First-principles data

| crystal | case | functional | remark | quadrupole coupling C_Q of ⁶⁷Zn [MHz] |
|---|---|---|---|---|
| amorphous InGaZnO4 of low density (5.24 g/cm³) | Zn atom (bonded to 4 O; 3.61 Å from the defect) at interstitial H (charge +1; as a hydroxyl; nearest metals Zn at 2.4 Å, In at 2.6 Å, In at 2.9 Å, In at 3.1 Å and Ga at 3.2 Å) | LAK on r2SCAN geometries | such values missed their lab check; a learned potential made the glass | -12.2 |